When the Rh(acac)(CO)2/CH3CH2I/H2 thermal ALD process for Rh on Rh(111) (doses: 10 Pa for 2 s then 100 Pa for 10 s then 100 Pa for 10 s, with 5 s purges, acac: acetylacetonate) is calculated with a mean-field microkinetic model on rev-vdW-DF2 (worse than guessing on published processes) (remark: this model missed its lab check; the model has no sink for the precursor's carbon, so any that stays limits growth; saturation is unsure, as dense layers rebuild the surface; self-limited growth), the net Rh atom uptake per ALD cycle at 200 °C is 4.4 atoms/nm².
We ran binary-encounter-Bethe (BEB) theory on Hartree-Fock orbitals with an ωB97M-V threshold on gaseous Mo(acac) (name: (acetylacetonato)molybdenum) (remark: not checked against measurements; Hartree-Fock's electronic state may differ from DFT's; a ground state's spin is unsure) and found that its total electron-impact ionization cross section at the peak is 18.9 Å² and its peak position of the electron-impact ionization cross section is 77 eV.
When wurtzite GaN with Li on 8.33% of the cation sites and Nb on 8.33% of the cation sites (stress-free, one quasi-random Ga40Li4Nb4N48 cell) is calculated with DFT (LDA) (remark: the same calculation in r2SCAN+rVV10 missed its lab check), the ordinary component of the high-frequency dielectric tensor, E ⊥ c is 6.45 and the electronic contribution-only relative permittivity ε_∞,33, 3 ∥ c is 6.90.
We ran ωB97M-V//ωB97X-D3(BJ) on the reaction AlH2(NiPr2)⁺(g) → AlH2⁺(g) + NiPr2(g) (remark: not checked against measurements) and found that its 0 K dissociation energy is 3.43 eV.
When the reaction Ru(PhEt)(Et-chd·H)* + H2 → RuH(PhEt)(Et-chd·H)* + H* (with that H on an atom that held the fragment) on Cu2O(100) with 5.6 bridging OH per nm² (a model of copper's native oxide), carrying the product of O-H* + Ru(PhEt)(Et-chd) → O-Ru(PhEt)(Et-chd·H)* (1.43 nm² cell) is calculated with r²SCAN+rVV10 (remark: not checked against measurements; a lower path may exist), the transition-state energy relative to the adsorbed state is 1.18 eV and the transition-state energy relative to the separated reactants is 1.08 eV.
When amorphous InGaZnO4 with a low mass density of 4.75 g cm⁻³ (defect-free) is calculated with DFT-r2SCAN (remark: such values missed their lab check; a learned potential made the glass), the mean size of the quadrupole coupling C_Q of ⁶⁷Zn (highest of 8 quenched samples) is 32.3 MHz, the scatter (1σ) of the mean size of the quadrupole coupling C_Q of ⁶⁷Zn (over 8 quenched samples) is 2.6 MHz, the mean size of the quadrupole coupling C_Q of ⁷¹Ga (mean over 8 quenched samples) is 17.5 MHz, the mean size of the quadrupole coupling C_Q of ⁷¹Ga (lowest of 8 quenched samples) is 16.2 MHz, the mean size of the quadrupole coupling C_Q of ⁷¹Ga (highest of 8 quenched samples) is 18.7 MHz and the scatter (1σ) of the mean size of the quadrupole coupling C_Q of ⁷¹Ga (over 8 quenched samples) is 0.9 MHz.
When a Cl atom (bonded to 2 Hf of the surface) of the adsorbed product of the step MoO2Cl2 → MoO2Cl* + Cl* on bare m-HfO2(-111) surface (coverage 0.76 per nm²) is calculated with HSE06 ΔSCF on r²SCAN+rVV10 geometries (remark: its lab check passed, but had no case like this; the product may have lower forms), the Cl 2p3/2 core-level binding energy (CLBE, from the surface's pre-adsorption vacuum level, aligned to one measured peak) is 203.46 eV.
We ran DFT-HSE06 on the (v(Al)–C(Al)) defect complex in alpha-Al2O3 (charge +2, spin 2, about C1 symmetry) (remark: the ground state is unsure) and found that its total aluminum spin population is -0.07 electrons, its total carbon spin population is 0.00 electrons and its total oxygen spin population is 4.07 electrons.
We ran BEEF-vdW on rescaled rev-vdW-DF2 geometries on inward diffusion of C at the Al-terminated RuAl(100) surface (1.4 C atoms/nm², from its most stable site up to 2.15 Å deep to that 2.15 to 4.3 Å deep) (remark: not checked against measurements) and found that its energy barrier for the entire pathway, neglecting zero-point vibrational energy is 1.37 eV.
We ran RPBE//rev-vdW-DF2 on CH3CHCH2(ads) → CH3CHCH(ads) + H(ads) on Al-terminated θ-phase CuAl2(001) and found that its energy barrier for the surface reaction from the adsorbed initial state is 1.50 eV and its TS energy vs. gas-phase reactant is 1.05 eV.
When the nitrogen–germanium neutral-atom pair in isolation (lowest electronic state found, the interaction energy over the bare nuclei's repulsion) is calculated with scalar-relativistic r²SCAN (remark: not checked against measurements), the screening function Φ(R = 0.9 Å) is 0.0151, the screening function Φ(R = 1 Å) is 0.00954, the screening function Φ(R = 1.1 Å) is 0.00545, the screening function Φ(R = 1.2 Å) is 0.00255, the screening function Φ(R = 1.3 Å) is 0.000592 and the screening function Φ(R = 1.4 Å) is -0.000670.
When the fragmentation of gaseous As(OH) into As⁻ and OH upon electron attachment is calculated with CCSD(T)//ωB97X-D3(BJ) (remark: not checked against measurements), the 0 K thermochemical threshold energy is 2.41 eV.
We ran HSE06 on r²SCAN geometries on ZnO (P63mc) with H on 2.78% of the O sites (1.2×10²¹ cm⁻³) (periodic array of neutral dopants, at the undoped r2SCAN lattice, site symmetry 3m, no spin-orbit coupling) (remark: not checked against measurements; another form is close in energy, and other methods may prefer it) and found that its ε_F − ε_c is 0.983 eV.
When the v(Cu) defect in trigonal Cu2Al3 in P-3m1, trigonal is calculated with DFT-PBEsol (remark: the same calculation in r2SCAN missed its lab check on diffusion in compounds; a lower path may exist), the E_m in the basal plane is 1.56 eV, the basal-plane diffusion activation energy Q, E_f + E_m, stoichiometric composition at 300 °C is 1.78 eV, the migration barrier along c is 1.81 eV and the activation energy for diffusion along c (formation + migration), stoichiometric crystal at 300 °C is 2.03 eV.
When a free-standing 1.2 nm diameter [100] nanowire of TaP in I41md (24 atoms per repeat, as Ta12P12) is calculated with PBEsol on rescaled r²SCAN geometries (remark: this method missed its lab check on elements' work functions), the work function is 4.39 eV.
When the reaction HBr(g) → HBr(surface, split or whole) on clean p(2×2)-reconstructed Ge(100) surface with asymmetric (buckled) dimers after uptake of 6.3 HBr/nm² (1.28 nm² cell) is calculated with rev-vdW-DF2//r²SCAN+rVV10 (remark: r2SCAN+rVV10 missed its lab check on metals; a rebuilt layer, which a real surface needn't reach), the mean differential reaction energy over the range from zero to this coverage is -1.15 eV and the avg. reaction energy, initial coverage 4.7 nm⁻², final coverage as stated is -0.48 eV.
We ran r²SCAN+rVV10 on a C atom (in C6H5S; bonded to H and 2 C, and to Ru of the surface; C-C 1.44 Å, C-surface Ru 2.18 Å; one of 2 alike) of reacted PhSH (split into C6H5S (on Ru) and H (on Ru)) on Ru(0001) (clean surface) (coverage 0.99 per nm²) (remark: other products may be lower) and found that its C–H bond length is 1.08 Å and its height above the topmost non-hydrogen atom of the adsorbate-free surface is 2.2 Å.
We ran DFT-r2SCAN on the N(C) defect in cubic C in Fd-3m, cubic (charge -1) and found that its on-site force constant of N along the softest direction is 24.6 eV/Å², its on-site IFC of N (intermediate axis) is 53.3 eV/Å² and its on-site IFC of N (stiffest axis) is 53.3 eV/Å².
We ran DFT-r2SCAN on Y- and Nb-codoped o-ZrO2 (Pca2₁), Y at 6.25% and Nb at 6.25% of the cation sublattice (clamped to the polar phase's (001) plane at 0% biaxial strain, in its own lowest orientation, one quasi-random Zr28Y2Nb2O64 cell) (remark: not checked against measurements) and found that its total energy relative to the ferroelectric orthorhombic (Pca2_1) film is 0.0 meV per formula unit.
When (1,3-cyclohexadiene)(p-cymene)ruthenium adsorbed on a full inhibitor layer of acetic acid (bound by AcOH + NH2* → C2H3O2* + NH3; 4.3 per nm²), less one molecule per cell, on NH2/NH-terminated amorphous Si3N4 (4.3 NH2/nm², 4.3 NH/nm²) (1.16 nm² cell) is calculated with transition-state theory on r²SCAN+rVV10 (remark: not checked against measurements; one patch of a glass that a learned potential made; the slab has a lower form; with estimated vibrations), the Arrhenius activation energy E_a,des for desorption of the intact molecule, T = 250 °C is 0.96 eV, the log10 A (s⁻¹), molecular desorption, 250 °C is 18.9, the 150 °C rate constant for desorption as the intact molecule, as log10(k/s⁻¹) is 7.5, the 250 °C rate constant for desorption as the intact molecule, as log10(k/s⁻¹) is 9.7 and the 350 °C rate constant for desorption as the intact molecule, as log10(k/s⁻¹) is 11.2.
When Gd-Nb co-doped m-ZrO2 (P21/c), 3.12 cat% Gd and 3.12 cat% Nb (stress-free, one quasi-random Zr30GdNbO64 cell) is calculated with r²SCAN+rVV10 (remark: not checked against measurements), the Hill average of the bulk modulus, K_H is 163 GPa and the Hill shear modulus, G_H is 92 GPa.
We ran optB88-vdW//rev-vdW-DF2 on the reaction SiCl3F* → SiCl2F* + Cl* on Ru/Si-terminated CsCl-type RuSi(110) (remark: not checked against measurements) and found that its reaction energy E_rxn, non-interacting separate adsorbates is -0.87 eV.
We ran ωB97M-V/SMD//B3LYP-D4 with 12 explicit outer waters plus a DLPNO-CCSD(T) correction found without them on the reaction [VO2(OH)2]⁻ + H2O2 ⇌ [VO(O2)(OH)2]⁻ + H2O in aqueous solution (ligand, in any protonation state: peroxide) (remark: not checked against measurements, and ωB97M-V/SMD's mean absolute error on binding constants is 1.8 log units; a large T1 diagnostic) and found that its log_10 K (25 °C) is 3.8.
When interstitial Au in 2H-WS2 in P63/mmc (with the pure elements as reservoirs) is calculated with rev-vdW-DF2 with HSE06 band edges (remark: a lower state may be missing; not checked against measurements), the formation energy with the Fermi level at midgap is 3.04 eV and the stable charge state q at midgap E_F is 1 e.
When the gas-phase dissociative electron attachment e⁻ + TiF4(NCMe) → TiF3(NCMe) + F⁻ (NCMe: acetonitrile) is calculated with ωB97M-V//ωB97X-D3(BJ) (remark: not checked against measurements), the 0 K thermochemical threshold energy is 1.90 eV.
When the reaction HCl(g) → HCl(surface, split or whole) on reconstructed clean β-Ga2O3(010) surface after adsorption of 15.3 HCl molecules per nm² (1.37 nm² cell) is calculated with RPBE//r²SCAN+rVV10 (remark: not checked against measurements; a rebuilt layer, which a real surface needn't reach), the mean differential reaction energy over the range from zero to this coverage is -0.53 eV and the avg. reaction energy, initial coverage 10.2 nm⁻², final coverage as stated is -0.05 eV.
We ran a collision-limit estimate on PBE0-D3(BJ) on the gas-phase reaction WO2(OEt)2 → WO2(OEt) + OEt (remark: not checked against measurements) and found that its maximum possible log10 k∞ at 200 °C, k∞ in s⁻¹ is -27.5, its maximum possible log10 k∞ at 300 °C, k∞ in s⁻¹ is -19.2 and its maximum possible log10 k∞ at 400 °C, k∞ in s⁻¹ is -13.4.
When randomly distributed B_Si substitutional defects in tetragonal MoSi2 in I4/mmm, tetragonal (12.2 per 100 lattice sites, or 18% of the Si sites) is calculated with DFT-PBEsol, the density of states at the Fermi level is 0.33 states/(eV atom).
When F at a Σ = 5 (001) twist boundary in fcc Ir (one solute atom per 0.74 nm²) is calculated with DFT-r2SCAN (remark: only its sign was checked against measurements), the change in ideal work of separation per segregant atom, Rice-Wang thermodynamic model, segregant at its most favourable site on either fracture surface (negative if embrittling) is -3.04 eV and the Δ(2γ_int), solute at its most stable site on either fracture surface is -0.66 J m-2.
We ran DFT-PBEsol on cubic GaAs in F-43m, cubic (in tension along [210], other stresses relaxed) and found that its true stress σ at a tensile strain of 1% is 0.98 GPa, its true stress σ at a tensile strain of 2.5% is 2.40 GPa, its true stress σ at a tensile strain of 5% is 4.64 GPa, its true stress σ at a tensile strain of 7.5% is 6.73 GPa, its true stress σ at a tensile strain of 10% is 8.56 GPa and its true stress σ at a tensile strain of 12.5% is 10.1 GPa.
We ran collision-limit rate theory on ωB97M-V//ωB97X-D3(BJ) on the gas-phase ligand exchange CuI + AlCl3 → CuCl + AlCl2I (remark: not checked against measurements; no saddle was found, and the real rate may be far lower; the pair may be trapped as a complex) and found that its log10 of an upper bound on the fraction of collisions that lead to reaction at 100 °C in the high-pressure limit is -7.1, its log10 of an upper bound on the fraction of collisions that lead to reaction at 200 °C in the high-pressure limit is -5.5, its log10 of an upper bound on the fraction of collisions that lead to reaction at 300 °C in the high-pressure limit is -4.5 and its log10 of an upper bound on the fraction of collisions that lead to reaction at 400 °C in the high-pressure limit is -3.8.
When Mg on In's site in bixbyite In2O3 in Ia-3 (C2-symmetric In site, charge +1, no free-carrier scattering, 1e20 defects/cm³) is calculated with r²SCAN + T-matrix and Boltzmann transport (remark: this method missed its lab check on dopants that give free carriers), the κ_L (300 K, defect mass perturbation only) is 12.9 W m⁻¹ K⁻¹.